- cyclo-C(O)CCH2CHCCCH2CH2 adsorption structure on Ir(100): rev-vdW-DF2 net Bader charge on the adsorbate -0.92 e, work function change on adsorption (one adsorbate per 1.19 nm²) -1.06 eV, highest harmonic wavenumber of the adsorbate 3038 cm-1
- perovskite BaTiO3/BaSnO3 (110) superlattice, 3 and 1 cation planes in turn, stress-free, space group Pmm2, pseudocubic axes a ≤ b: PBEsol on r2SCAN+rVV10 geometries (remark: not checked against measurements) mean Born effective charge of Sn along a 5.28 e, mean Born effective charge of Sn along b 5.28 e, mean Born effective charge of Sn along c 4.52 e, mean Born effective charge of O along a -2.98 e, mean Born effective charge of O along b -2.98 e, mean Born effective charge of O along c -2.67 e
- H-covered Si(110) surface, apart from the reacting sites, reaction I* + H* → HI(g) (recombinative desorption) at two top atoms that face each other across a trough (Ge-I and Ge-H), 1.25 nm² supercell: rev-vdW-DF2//r2SCAN+rVV10 (remark: r2SCAN+rVV10 missed its lab check on barriers; no saddle was found) activation barrier 2.53 eV
- rhodium silicide (space group Pnma), vacancy-mediated migration of beryllium, at a Si lattice site with a paired Si vacancy, cell axes ordered b < a < c: PBEsol on r2SCAN geometries (remark: the same calculation in r2SCAN missed its lab check) activation energy of diffusion at a fixed vacancy concentration 0.81 eV
- hydroxylated monoclinic ZrO2(-111), with 4.5 bridging OH per nm², C atom (bonded to H, O and C, and to O of the surface) of intact adsorbed benzaldehyde, coverage 0.75 per nm²: HSE06 ΔSCF on r2SCAN+rVV10 geometries (remark: not checked against measurements; a bond of the surface opens) core-level C 1s binding-energy shift (relative to C bonded to H, O and C in gaseous benzaldehyde) -0.51 eV
- the gas-phase dissociation YCl2(NEt2)⁻ (rearranged) → YCl(NEt2)⁻ (rearranged) + Cl: ωB97M-V//ωB97X-D3(BJ) (remark: not checked against measurements) dissociation energy at 0 K 5.34 eV
- zirconium carbide (space group Fm-3m), vacancy-mediated migration of indium, substitutional on the C site, paired with a C vacancy, chemical potentials limited by the elemental phases or spontaneous vacancy formation, competing compounds neglected: DFT (r2SCAN) (remark: this method missed its lab check; diffusion in real samples may be far faster) activation energy of diffusion with equilibrium vacancies (Zr-rich) 3.31 eV, activation energy of diffusion with equilibrium vacancies (C-rich) 4.45 eV
- WOF4 on Si-terminated tetragonal WSi2(112) in the presence of preadsorbed fluorine (14.5 × 10¹⁴ atoms/cm²), supercell area of 1.24 nm²: rev-vdW-DF2 (remark: this method missed its lab check on clean surfaces; the surface itself rearranges; the layer has a lower arrangement that the search missed; may include a further rebuilding of the surface) adsorption energy (negative if bound) -0.51 eV
- rutile SnO2 (space group P42/mnm), S migration by the interstitial mechanism, path: the lowest for long-range travel along one line, charge +2: DFT-PBEsol (remark: a rival form or path lies close; not checked against measurements) lowest principal value of the saddle's elastic dipole less the ground state's orientation average (positive if it expands the crystal) -13.8 eV, middle principal value of the saddle's elastic dipole less the ground state's orientation average (positive if it expands the crystal) -5.8 eV, highest principal value of the saddle's elastic dipole less the ground state's orientation average (positive if it expands the crystal) 4.3 eV
- aqueous cleavage of the Si-N bond of Si(SiH3)2(NH2)-NHSiH3 (a cluster model of silicon-rich nitride) by F⁻, 1 M etchant, 3 more waters treated explicitly, associative channel: B3LYP-D4/C-PCM (remark: this method missed its lab check; rough, as its top isn't a saddle; ωB97M-V's Si-N barriers are far below those from measured etch rates) Gibbs energy rise at 25 °C (between the two points that set ωB97M-V's barrier) 90.8 kJ/mol
- Si vacancy plus 3 H atoms near the interface of Si4O5N2 on an Si(001) substrate, 3.4 Å deep in Si, measured from interface 1: hybrid DFT (HSE06) (remark: one site in one model; shallow levels aren't counted) stable charge with the Fermi level at the VBM of Si 1 e, stable charge with the Fermi level at the CBM of Si -1 e
- polar orthorhombic (Pca21) ZrO2 with Eu on 12.5% of the cation sites and compensating vacancies on 3.12% of the O sites, stress-free, one quasi-random Zr28Eu4O62 cell, single domain, axis 1 the long one and 3 along the polarization as counted from fluorite: DFT-PBEsol (remark: not checked against measurements; a more distorted form of the stress-free polar phase is lower) piezoelectric constant e31 -0.08 C/m², piezoelectric constant e32 -1.02 C/m², piezoelectric constant e15 0.04 C/m², piezoelectric constant e24 0.88 C/m²
- hydroxylated wurtzite ZnO(0001), with 5.6 bridging OH per nm², surface O atom (bonded to H and 2 Zn; accepting an H bond from O; 0.2 Å above the adsorbate-free surface's top heavy atom) beside intact adsorbed SiHCl3, coverage 0.92 per nm²: r2SCAN+rVV10 (remark: the slab has an unscreened polarization field; at best metastable, as a reacted form is lower; a bond of the surface opens) bond length O-H 0.96 Å, shortest bond length O-Zn 2.07 Å, longest bond length O-Zn 2.13 Å, hydrogen-bond length from H to its acceptor (accepted from O) 1.59 Å
- reaction of adsorbed NH3 with adsorbed oxygen to form adsorbed NH2 and adsorbed OH on Mo/Si-terminated tetragonal MoSi2(110): r2SCAN+rVV10//rev-vdW-DF2 (remark: the same calculation in rev-vdW-DF2 missed its lab check) activation barrier from the separately adsorbed reactants 1.05 eV
- TiN (space group Fm-3m), cleavage through a sheet of Hf on Ti sites in the (100) plane, 2.79 Hf per nm² or 1 per 4 primitive cells of the plane, neutral cell, cut between atomic planes 2.12 Å apart, with Ti and N outermost on both sides, with Hf on the relaxed surface after cleaving: DFT (r2SCAN) work function (of the face with Hf) 2.52 eV
- θ-aluminum oxide (space group C2/m), substitutional hafnium on the aluminum site next to a missing aluminum atom, charge 0, spin 1, on the Al site with 4 O at a mean 1.77 Å and the Al site with 4 O at a mean 1.77 Å, about Cs symmetry, nucleus: Al with 4 O at 1.74 to 1.79 Å, 1.79 Å from the atom with the most spin, mean of 2 alike: r2SCAN on HSE06 geometries (remark: the ground state is unsure) quadrupole coupling eQVzz/h of ²⁷Al -6.55 MHz, net spin on the atom (in its Voronoi cell) -0.004 electrons
- amorphous 10:1:1 indium-gallium-zinc oxide, In atom (neighbours O at 2.06, 2.10, 2.12, 2.15, 2.21 and 2.55 Å; nearest metal Zn at 2.92 Å; 7.58 Å from the defect) at an O vacancy holding one H (charge 0; as H on metal; the missing O was bonded to 3 In and 1 Ga; nearest metals Ga at 1.8 Å, In at 2.3 Å, In at 2.5 Å, In at 2.8 Å and In at 3.5 Å): LAK on r2SCAN geometries (remark: a learned potential made the glass; it may ionize in a larger cell; this form is never the stable one in HSE06) net s spin on the atom (in its PAW sphere) 0.001 electrons, net p spin on the atom (in its PAW sphere) 0.001 electrons, net d spin on the atom (in its PAW sphere) 0.000 electrons
- hydroxylated monoclinic HfO2(-111) surface (2.3 terminal OH/nm², 2.3 bridging OH/nm²), surface Hf atom (bonded to 6 O and H, and to C of the adsorbate; 1.8 Å below the adsorbate-free surface's top heavy atom) beside intact adsorbed BMe3, θ = 0.76 nm⁻²: r2SCAN ΔSCF on r2SCAN+rVV10 geometries (remark: its lab check passed, but had no case like this; its calibration, in a metal, may not carry over; less sure for a transition metal in a compound) core-level Hf 4f7/2 binding energy (from the vacuum level of the adsorbate-free surface, calibrated to one measured line) 21.51 eV
- dissociation step Ni(CO)4(a) → Ni(CO)3(a) + CO(a) on the Si-terminated NiSi2(111) slab with extra Si preadsorbed at an areal density of 15.6 nm⁻², supercell area of 1.15 nm²: optB88-vdW//rev-vdW-DF2 (remark: this method puts whole depositions too far uphill) reaction energy (each species adsorbed separately) 0.07 eV
- Cl transfer to the surface (MoOCl4* → MoOCl3* + Cl*) on the Si-terminated Mo3Si(110) slab with a preadsorbed I layer of 5.2 atoms nm⁻², supercell area of 1.35 nm²: r2SCAN+rVV10//rev-vdW-DF2 (remark: the same calculation in rev-vdW-DF2 missed its lab check on clean surfaces' barriers; only an estimate, as no saddle converged; it binds differently on the clean surface) energy of the transition state less that on the clean surface, both relative to the gas 1.44 eV
- tetragonal (P42/nmc) ZrO2 with La on 3.12% of the cation sites and V on 3.12% of the cation sites, stress-free, one quasi-random Zr30LaVO64 cell: DFT (LDA) (remark: not checked against measurements) shortest edge of the pseudocubic cell 5.048 Å, middle edge of the pseudocubic cell 5.065 Å, longest edge of the pseudocubic cell 5.105 Å
- bare bixbyite In2O3(111), F atom (bonded to Mo, and to In of the surface; one of 2 alike) of intact adsorbed MoF6, coverage 0.56 per nm²: r2SCAN ΔSCF on r2SCAN+rVV10 geometries (remark: its lab check passed, but had no case like this; partly dissociated, with a bond stretched by over 18%; at best metastable, as a reacted form is lower; a bond of the surface opens) core-level F 1s binding energy (from the vacuum level of the adsorbate-free surface, calibrated to one measured line) 689.08 eV
- a-HfO2 on monolayer WSe2, O atom (bonded to 3 Hf at 1.98 to 2.24 Å; 2.0 Å from the defect's centre; 1.4 Å into the amorphous HfO2 from the interface) at an O vacancy (charge +2; 1.5 Å into the amorphous HfO2 from the interface) in a stack: r2SCAN ΔSCF on HSE06+D3(BJ) geometries (remark: atoms' shifts narrowly missed their lab check; one small model of the interface; includes a wider rearrangement of the stack) core-level O 1s binding-energy shift (relative to the mean line inside the amorphous HfO2 without the defect) 0.34 eV
- HfF4(100), ligand transfer F* + SiBr4 → Br* + SiFBr3, which hands Br to a top Hf atom (originally bonded to 6 F), 1.52 nm² supercell: RPBE//r2SCAN+rVV10 (remark: r2SCAN+rVV10 missed its lab check on barriers; a more strongly bound state lies off this path; the product has a lower form) overall barrier (largest rise from any state to a later one, desorption included) 1.87 eV